Computed values

We ran RPBE on r2SCAN geometries on a cadmium dopant on a palladium site in dipalladium silicide (Pd2Si) (P-62m, hexagonal) (most stable of the symmetry-inequivalent sites, chemical-potential limits from the pure elements or the onset of spontaneous vacancies, other compounds neglected) (remark: not checked against measurements) and found that its heat of solution of bulk cadmium at the Pd-rich limit is 1.07 eV and its heat of solution of bulk cadmium at the Si-rich limit is 0.08 eV.